Computed values

1. bare Cu(110), surface Cu atom (bonded to 7 Cu, and to Cl of the adsorbate; 0.1 Å above the adsorbate-free surface's top heavy atom; one of 4 alike) beside the adsorbed product of the step MoCl5 → MoCl4* + Cl*, coverage 0.93 per nm²: RPBE ΔSCF on r2SCAN+rVV10 geometries (remark: its lab check passed, but had no case like this; the product may have lower forms) Cu 2p3/2 core-level binding energy relative to E_F (calibrated against one experimental peak) 932.44 eV, ΔBE(Cu 2p3/2) vs. the substrate peak -0.37 eV